DFT results

Within r²SCAN+rVV10, the MgF<sub>2</sub>(101)/hexagonal MoS<sub>2</sub>(0001) interface is found to have a work of separation of 0.284 J/m², a minimum distance across the interface d<sub>min</sub> of 3.00 Å and an interface dipole potential of 0.190 eV.
C2/m TaTe2(20-1) on Fm-3m RbBr(100) was studied in r²SCAN+rVV10 (remark: this method failed a lab check: work of separation), where its work of separation equals 0.210 J/m².
Within r²SCAN+rVV10, the ZnO(10-10)/hexagonal MoTe<sub>2</sub>(0001) interface is found to have a work of separation of 0.538 J/m², a minimum distance across the interface d<sub>min</sub> of 3.02 Å and an interface dipole potential of 0.512 eV.
Within r²SCAN+rVV10, the TiN(100)/Fe<sub>3</sub>Al<sub>2</sub>Si<sub>4</sub>(001) interface is found to have a work of separation of 2.81 J/m², a minimum distance across the interface d<sub>min</sub> of 1.89 Å and a Φ(TiN) − Φ(Fe<sub>3</sub>Al<sub>2</sub>Si<sub>4</sub>) of -1.18 eV.
F-43m ZnSe(110) on C2/m As2Te3(201) was studied in r²SCAN+rVV10, where its work of separation equals 0.179 J/m², its minimum distance across the interface d<sub>min</sub> equals 2.86 Å and its interface dipole potential equals 0.336 eV.
the InSb(110)/BAs(110) interface was studied in r²SCAN+rVV10, where its work of separation equals 0.983 J/m², its minimum distance across the interface d<sub>min</sub> equals 2.34 Å and its interface dipole potential equals -0.670 eV.
the In(110)/PbBr<sub>2</sub>(100) interface was studied in r²SCAN+rVV10 (remark: this method failed a lab check: work of separation), where its work of separation equals 0.303 J/m².
Within r²SCAN+rVV10, Pm-3m TiRu(110) on Pm-3m BaZrO3(100), fit 3 (remark: this method failed a lab check: work of separation) is found to have a work of separation of 2.10 J/m².
Within r²SCAN+rVV10, Fm-3m NaI(100) on Pm-3m KHgF3(100) is found to have a work of separation of 0.911 J/m², a minimum distance across the interface d<sub>min</sub> of 2.24 Å and an interface dipole potential of 0.934 eV.
the TaS<sub>2</sub>(0001)/Nb<sub>4</sub>AlC<sub>3</sub>(0001) interface was studied in r²SCAN+rVV10, where its work of separation equals 2.89 J/m², its minimum distance across the interface d<sub>min</sub> equals 2.46 Å and its Φ(TaS<sub>2</sub>) − Φ(Nb<sub>4</sub>AlC<sub>3</sub>) equals 1.48 eV.
the ThN(100)/Nb<sub>3</sub>Al<sub>2</sub>C(100) interface was studied in r²SCAN+rVV10, where its work of separation equals 2.65 J/m², its minimum distance across the interface d<sub>min</sub> equals 1.88 Å and its Φ(ThN) − Φ(Nb<sub>3</sub>Al<sub>2</sub>C) equals -1.29 eV.
Within r²SCAN+rVV10, the MgCl<sub>2</sub>(0001)/Rb<sub>2</sub>TeCl<sub>6</sub>(111) interface is found to have a work of separation of 0.200 J/m², a minimum distance across the interface d<sub>min</sub> of 3.67 Å and an interface dipole potential of -0.0976 eV.
Fm-3m BaF2(111) on Fm-3m Xe(111) was studied in r²SCAN+rVV10, where its work of separation equals 0.176 J/m², its minimum distance across the interface d<sub>min</sub> equals 3.69 Å and its interface dipole potential equals 0.198 eV.
Within r²SCAN+rVV10, the K<sub>2</sub>HgO<sub>2</sub>(101)/Rb<sub>2</sub>HgO<sub>2</sub>(110) interface is found to have a work of separation of 0.420 J/m², a minimum distance across the interface d<sub>min</sub> of 2.58 Å and an interface dipole potential of -1.05 eV.
Within r²SCAN+rVV10, the Rh(111)/ZnSe(111)A interface (remark: this method failed a lab check: work of separation) is found to have a work of separation of 1.77 J/m².
Pm-3m KMgF3(100) on R-3m NaErS2(10-14) was studied in r²SCAN+rVV10, where its work of separation equals 0.931 J/m², its minimum distance across the interface d<sub>min</sub> equals 2.49 Å and its interface dipole potential equals -0.924 eV.
Within r²SCAN+rVV10, the MgB<sub>2</sub>(10-11)/cubic ZnS(110) interface (remark: this method failed a lab check: work of separation) is found to have a work of separation of 1.06 J/m².
Within r²SCAN+rVV10, the AlF<sub>3</sub>(10-11)/CsHgF<sub>3</sub>(100) interface, coincidence cell 2 is found to have a work of separation of 1.10 J/m², a minimum distance across the interface d<sub>min</sub> of 1.74 Å and an interface dipole potential of 3.55 eV.
Fm-3m AgBr(100) on Pm-3m SrZrO3(100), fit 4 was studied in r²SCAN+rVV10, where its work of separation equals 0.778 J/m², its minimum distance across the interface d<sub>min</sub> equals 2.16 Å and its interface dipole potential equals 2.17 eV.
Within r²SCAN+rVV10, the Ti(10-10)/In<sub>2</sub>Ge<sub>2</sub>O<sub>7</sub>(110) interface (remark: this method failed a lab check: work of separation) is found to have a work of separation of 4.98 J/m².
the Na<sub>2</sub>O(110)/Cu<sub>3</sub>TaS<sub>4</sub>(110) interface was studied in r²SCAN+rVV10, where its work of separation equals 1.07 J/m², its minimum distance across the interface d<sub>min</sub> equals 1.80 Å and its interface dipole potential equals -3.06 eV.
Within r²SCAN+rVV10, Cmc21 WP2(010) on Cmc21 MoP2(010) is found to have a work of separation of 3.50 J/m², a minimum distance across the interface d<sub>min</sub> of 2.50 Å and a Φ(WP<sub>2</sub>) − Φ(MoP<sub>2</sub>) of 0.108 eV.
the MgBr<sub>2</sub>(0001)/hexagonal MoTe<sub>2</sub>(0001) interface was studied in r²SCAN+rVV10, where its work of separation equals 0.223 J/m², its minimum distance across the interface d<sub>min</sub> equals 3.77 Å and its interface dipole potential equals -0.112 eV.
F-43m CdS(110) on Ibam SiSe2(010) was studied in r²SCAN+rVV10, where its work of separation equals 0.174 J/m², its minimum distance across the interface d<sub>min</sub> equals 3.29 Å and its interface dipole potential equals 0.390 eV.